{"formula": "LiRuO3 (001)", "sg": "P21/m, No. 11", "case": "14.2 Å film", "xc": "LDA", "E_vac − EF [eV]": 6.17}
{"formula": "BaMgCu2 (11-20)", "sg": "P63/mmc, No. 194", "case": "9.0 Å film", "xc": "optB88-vdW", "E_vac − EF [eV]": 3.08}
{"formula": "TiHfTaSe6", "sg": "Cm, No. 8", "case": "two-dimensional (2D) nanosheet, 1 layer", "xc": "optB88-vdW", "E_vac − EF [eV]": 5.24}
{"formula": "GaSn2Bi (110)", "sg": "I-42d, No. 122", "case": "9.1 Å film", "xc": "r²SCAN", "E_vac − EF [eV]": 4.18}